reaction Cu(hfac)(vtms)* → Cu(vtms)* + hfac* on Al-terminated θ-CuAl2(001) precovered with 15.9 Al per nm², 1.83 nm² cell, hfac: hexafluoroacetylacetonate, vtms: vinyltrimethylsilane, SiC5H12 by rev-vdW-DF2 (remark: the saddle has no imaginary mode on a rigid slab; the surface itself rearranges) => stretched Cu-O bond length in the TS geometry (bond breaking) 2.28 Å, transition-state net Bader charge of the adsorbate -2.71 e, ZPE difference between transition state and initial state -0.01 eV